DFT results

Compound  Symmetry  Functional  D_calc [g cm⁻³]  E_hull (compound itself excluded from the hull) [meV/atom]  Crystal binding energy relative to isolated atoms [eV per atom]
Ag2InAlSe4  I-4  r2SCAN meta-GGA  5.31  1  3.37